Calculated properties

Compound	Space group	Case	Functional	Remark	Substitution energy E_sub [eV]
C4A3	I-43m, no. 217	Y substituting for Ca (YCa), 1 in 8	r²SCAN	-	0.9
HfRhAs	Pnma	Si substituting for As, 1 in 8	GGA-PBEsol	-	-0.4
AgBi2O6Pt	R3, no. 146	P substituting for O (PO) (4-fold site), 1 in 18	HSE	doubtful: it includes the strain energy of another functional's geometry	1.8
CN3Nb2Ta6	P2/m, no. 10	Mo substituting for Nb (MoNb), 1 in 4	r²SCAN+SOC	doubtful: it includes the strain energy of another functional's geometry	1.1
MgMn2O8	-	W substituting for Mn (WMn) in a sheet, 1 in 6	GGA-PBEsol	-	-1.5
L10 RhV	-	Mn substituting for vanadium (Mn_{V}), 1 in 16	GGA-PBEsol	-	0.3
CoGaSn	F-43m, no. 216	Al substituting for Ga (AlGa), 1 in 8	GGA-PBEsol	-	-0.3
MnNi3	P6_3/mmc, no. 194	Co substituting for Mn (CoMn), 1 in 6	MACE-MPA-0 (machine-learned potential)	-	0.5
Cu2In	Fd-3m, no. 227	Ga substituting for In (GaIn), 1 in 8	PET-OMAD-S (machine-learned potential)	-	0.1
AsGa4N3	Cm, no. 8	Mg substituting for Ga (MgGa) (next to 3 N), 1 in 16	GGA-PBEsol	-	-0.6
O7Pt2Tl2	Fd-3m, no. 227	Ga substituting for Tl (GaTl), 1 in 8	r²SCAN+rVV10	-	-1.9
antiperovskite InNSc3	Pm-3m, no. 221	Be substituting for In (BeIn), 1 in 8	HSE	doubtful: it includes the strain energy of another functional's geometry	1.5
Pt5NiP	P4/mmm	Cu substituting for Ni, 1 in 4	r²SCAN	doubtful	-1.1
HgIn2Se2Te2	C2, no. 5	Zn substituting for In (ZnIn) (site 1 of 2), 1 in 10	PBEsol+D3	doubtful: it includes the strain energy of another functional's geometry	0.9
Mg2PdSc	Cmcm, no. 63	Ti substituting for Sc (TiSc), 1 in 6	GGA-PBEsol	-	1.1
BaCaInZn	F-43m, no. 216	Zr substituting for Ca (ZrCa), 1 in 8	PET-OMat-S (machine-learned potential)	-	1.3
C4MoNTi4	R-3m, no. 166	O substituting for N (ON), 1 in 4	BLYP	doubtful: it includes the strain energy of another functional's geometry	-2.1
InNbO4	P2/c	Pb substituting for Nb, 1 in 4	mBEEF	doubtful: it includes the strain energy of another functional's geometry	9.2
BGa3P4	P-4m2, no. 115	Hg substituting for Ga (HgGa) (site 2 of 2), 1 in 12	PBEsol+D3(BJ)	doubtful: it includes the strain energy of another functional's geometry	1.5
ZrNbRuC	P-6m2	Ta substituting for Nb, 1 in 8	optB88-vdW	doubtful: it includes the strain energy of another functional's geometry	-0.2
As3Ba2BiPd4	C222, no. 21	Ag substituting for Pd (AgPd) (site 2 of 3), 1 in 12	OFR2	doubtful: it includes the strain energy of another functional's geometry	0.5
Ag3Al	C2/c	Pd substituting for Ag (next to 8 Ag and 4 Al), 1 in 24	r²SCAN+SOC	doubtful: it includes the strain energy of another functional's geometry	-1.0
tribarium silicate	I4/mcm, no. 140	Cr substituting for Si (CrSi), 1 in 4	r²SCAN	doubtful	3.4
Al3Hf2Zr2	P6/mmm, no. 191	Ti substituting for Zr (TiZr), 1 in 12	r²SCAN+SOC	doubtful: it includes the strain energy of another functional's geometry	0.5